Calculated properties

According to LAK, CrFeH (space group Pmma) (biaxial ε∥ = -0.75%, (100) plane) has a D(E) averaged from about 0.2 eV below to about 0.2 eV above EF of 0.702 states/eV per atom.
At the mBEEF level, Ca8Rh (space group Fm-3m) (remark: doubtful) shows a D(E) averaged from about 0.2 eV below to about 0.2 eV above EF of 0.781 states/eV per atom.